DFT (PBE) gives trigonal CdNiO2 (space group #156) a net magnetic moment of 0.51 μB/atom.
vdW-DF-cx gives m-HfO2 (+3% uniaxial strain along [010]) a hole mass (harmonic mean over directions) of 2.946 m_e.
PBE+D3(BJ) gives orthorhombic NbW2MoS8 (space group #25) (+1% biaxial strain in the (010) plane) a volume of 17.9 Å³/atom.
DFT (r2SCAN) predicts that Ge4S3SeTe4 (space group P3m1) (remark: doubtful: it includes the strain energy of another functional's geometry) has a formation energy of 0.04 eV/atom.
SevenNet-0 (machine-learned potential) gives Y4Bi2NbSbS14 (space group C2/m) a volume of 24.5 Å³/atom.
SevenNet-0 (machine-learned potential) gives trigonal HfZrGeO6 (space group #156) a formation energy of -2.61 eV/atom.
DFT (r2SCAN) predicts that hexagonal Ni6MoSi6 (space group #191) (+2.4% biaxial strain in the (0001) plane) has a lowest optical phonon at the zone centre (negative if imaginary) of -68.67 cm⁻¹.
DFT (PBEsol) gives trigonal Hf2MoN3 (space group #164) a density of states within about 0.2 eV of the Fermi level of 0.457 states/eV per atom.
PBE+D3(BJ) predicts that monoclinic SnPtS4 (space group #10) (+2% biaxial strain in the (001) plane) has a lattice constant a of 5.406 Å, a lattice constant b of 3.701 Å, a lattice constant c of 6.201 Å, a density of 5.917 g/cm³, a mean distance to the nearest neighbour of 2.431 Å and a shortest distance from S to its first shell of neighbours of 2.401 Å.
DFT (PBEsol) predicts that tetragonal ordered Ba0.5Sr0.5HfO3 (space group #123) (-0.5% biaxial strain in the (001) plane) has a strain normal to the (001) plane of 0.230 %.
DFT (r2SCAN) predicts that trigonal ordered W0.5Mo0.5S0.75Se1.25 (space group #156) (at 6 GPa) has a calculated band gap of 0.42 eV.
rev-vdW-DF2 gives trigonal ordered W0.5Mo0.5STe (space group #156) a volume of 21.5 Å³/atom.
DFT (PBE) predicts that hexagonal CaGe2 (space group #186) (+2% biaxial strain in the (0001) plane) has a density of states within about 0.2 eV of the Fermi level of 0.126 states/eV per atom, an energy relative to the unstrained cell of 6.268 meV/atom and a mean in-plane stress, positive in tension of 2.016 GPa.
MACE-MPA-0 (machine-learned potential) gives tetragonal HfZr2GeO8 (space group #82) (-1% biaxial strain in the (001) plane) an energy relative to the unstrained cell of 3.212 meV/atom and a mean in-plane stress, positive in tension of -4.597 GPa.
DFT-LDA gives antifluorite Na2Se (-1% uniaxial strain along [001]) a calculated band gap of 2.12 eV.
RPBE predicts that triclinic ordered MgSn0.5Si0.25Ge0.25N2 (space group #1) has a mean electron effective mass of 0.22 m_e.